DFT results

DFT (r2SCAN) run on La5ScZn6 (Immm) finished: La 5d partial density of states at the Fermi level per eV per La atom = 1.59, La 4f partial density of states at the Fermi level per eV per La atom = 0.16, Sc 3d partial density of states at the Fermi level per eV per Sc atom = 1.51, Zn 3d partial density of states at the Fermi level per eV per Zn atom = 0.021
DFT (r2SCAN) run on ordered CaGa0.5Al0.5 (P4/mmm) finished: Ca 3d partial density of states at the Fermi level per eV per Ca atom = 0.32, Ga 4s partial density of states at the Fermi level per eV per Ga atom = 0.036, Ga 4p partial density of states at the Fermi level per eV per Ga atom = 0.47, Al 3p partial density of states at the Fermi level per eV per Al atom = 0.48
DFT (r2SCAN) run on Rh2Pt8Zn (C2/m) finished: Rh 4d partial density of states at the Fermi level per eV per Rh atom = 1.94, Pt 5d partial density of states at the Fermi level per eV per Pt atom = 1.14, Zn 3d partial density of states at the Fermi level per eV per Zn atom = 0.013
DFT (r2SCAN) run on La1 Pd4 Sr1 (F-43m) finished: Sr 4d partial density of states at the Fermi level per eV per Sr atom = 0.34, La 5d partial density of states at the Fermi level per eV per La atom = 0.88, La 4f partial density of states at the Fermi level per eV per La atom = 0.061, Pd 4d partial density of states at the Fermi level per eV per Pd atom = 0.31
DFT (r2SCAN) run on Pd7 Sb2 Sn1 Te2 (I4/mmm) finished: Pd 4d partial density of states at the Fermi level per eV per Pd atom = 0.22, Sn 5s partial density of states at the Fermi level per eV per Sn atom = 0.032, Sn 5p partial density of states at the Fermi level per eV per Sn atom = 0.29, Sb 5s partial density of states at the Fermi level per eV per Sb atom = 0.049, Sb 5p partial density of states at the Fermi level per eV per Sb atom = 0.39, Te 5s partial density of states at the Fermi level per eV per Te atom = 0.022
r2SCAN+rVV10 run on Ba1 Sb1 Sc1 (I4/mmm) finished: Ba 5d partial density of states at the Fermi level per eV per Ba atom = 0.83, Sc 3d partial density of states at the Fermi level per eV per Sc atom = 0.88, Sb 5s partial density of states at the Fermi level per eV per Sb atom = 0.011, Sb 5p partial density of states at the Fermi level per eV per Sb atom = 0.062
DFT (r2SCAN) run on Hf3 Ni12 Ta1 (P4/mmm) finished: Hf 5d partial density of states at the Fermi level per eV per Hf atom = 0.37, Ta 5d partial density of states at the Fermi level per eV per Ta atom = 2.46, Ni 3d partial density of states at the Fermi level per eV per Ni atom = 0.42
DFT (r2SCAN) run on Al2 Ba2 Ge2 P1 (C2/m) finished: Ba 5d partial density of states at the Fermi level per eV per Ba atom = 0.28, Al 3p partial density of states at the Fermi level per eV per Al atom = 0.12, Ge 4s partial density of states at the Fermi level per eV per Ge atom = 0.019, Ge 4p partial density of states at the Fermi level per eV per Ge atom = 1.09, P 3p partial density of states at the Fermi level per eV per P atom = 0.62
DFT (r2SCAN) run on NdNi2Sb2 (P4/nmm) finished: Nd 5d partial density of states at the Fermi level per eV per Nd atom = 0.44, Ni 3d partial density of states at the Fermi level per eV per Ni atom = 0.46, Sb 5s partial density of states at the Fermi level per eV per Sb atom = 0.032, Sb 5p partial density of states at the Fermi level per eV per Sb atom = 0.24
DFT (r2SCAN) run on Mg1 N1 Y3 (Cmmm) finished: Y 4d partial density of states at the Fermi level per eV per Y atom = 0.83, N 2p partial density of states at the Fermi level per eV per N atom = 0.044
DFT (r2SCAN) run on Ge2 Sn1 Sr5 (I4/mcm) finished: Sr 4d partial density of states at the Fermi level per eV per Sr atom = 0.070, Sn 5s partial density of states at the Fermi level per eV per Sn atom = 0.001, Sn 5p partial density of states at the Fermi level per eV per Sn atom = 0.045, Ge 4s partial density of states at the Fermi level per eV per Ge atom = 0.002, Ge 4p partial density of states at the Fermi level per eV per Ge atom = 0.21
DFT (r2SCAN) run on La3N2Br (P63/mmc) finished: La 5d partial density of states at the Fermi level per eV per La atom = 0.61, La 4f partial density of states at the Fermi level per eV per La atom = 0.13, N 2p partial density of states at the Fermi level per eV per N atom = 0.052, Br 4p partial density of states at the Fermi level per eV per Br atom = 0.024
DFT (r2SCAN) run on Dy2 In1 Ni2 (Cmmm) finished: Dy 5d partial density of states at the Fermi level per eV per Dy atom = 0.49, Ni 3d partial density of states at the Fermi level per eV per Ni atom = 0.40, In 5s partial density of states at the Fermi level per eV per In atom = 0.041, In 5p partial density of states at the Fermi level per eV per In atom = 0.44
DFT (r2SCAN) run on Ti5CN4 (R-3m) finished: Ti 3d partial density of states at the Fermi level per eV per Ti atom = 0.66, C 2p partial density of states at the Fermi level per eV per C atom = 0.11, N 2p partial density of states at the Fermi level per eV per N atom = 0.11
DFT (r2SCAN) run on Ag14 Au1 Pt1 (Amm2) finished: Pt 5d partial density of states at the Fermi level per eV per Pt atom = 0.34, Ag 4d partial density of states at the Fermi level per eV per Ag atom = 0.044, Au 5d partial density of states at the Fermi level per eV per Au atom = 0.086
DFT (r2SCAN) run on Al4 Pt3 Si1 Y2 (P-4m2) finished: Y 4d partial density of states at the Fermi level per eV per Y atom = 0.93, Pt 5d partial density of states at the Fermi level per eV per Pt atom = 0.25, Al 3p partial density of states at the Fermi level per eV per Al atom = 0.48, Si 3p partial density of states at the Fermi level per eV per Si atom = 0.23